Computed values

According to DFT-HSE06, Cu replacing Ni (Cu(Ni)) in BaCo₃NiO₈ [R3̄m] (1/4 substitution) (remark: doubtful) has a theoretical largest energy gap near the Fermi level of 0.674 eV and a theoretical electronic gap between occupied and empty levels of 0.674 eV.

According to DFT-PBEsol, the (100) face of SrMg₄Ga₂ [Cmmm] (4.5 Å thick film) has an electron work function of 3.20 eV.

According to DFT-r2SCAN, a neutral Mo-on-Pt antisite defect (Mo(Pt)) in Mo₂CrPtN [P4/mmm] (30-site supercell) (remark: doubtful) has an average outward breathing displacement of the defect's nearest neighbours of -0.050 Å and a largest host-atom relaxation distance of 0.148 Å.

At the DFT-PBEsol level, ordered In₀.₈Ga₀.₂As₀.₈Sb₀.₂ [Cm] shows a cell volume per atom of 28.2 Å^3/atom.

According to SOGGA, Hf₂CBi [P6₃/mmc] has a density of states N(E) averaged over approximately E_F ± 0.2 eV of 0.439 states/eV per atom.

According to optB88-vdW, the (100) face of Ir₅Rh₄ [I4/mmm] (8.1 Å thick film) (remark: doubtful) has a density of states N(E) averaged over approximately E_F ± 0.2 eV of 1.364 states/eV per atom.

According to DFT-r2SCAN, HfZrNbS₆ [P312] has a density of states N(E) averaged over approximately E_F ± 0.2 eV of 0.480 states/eV per atom.

At the MACE-MPA-0 (machine-learned potential) level, a neutral vacancy on the S sublattice (V(S)) in RbAuCdS₂ [Pcca] (relative to the pure elements, supercell of 40 atoms) shows an energy of formation of 2.01 eV.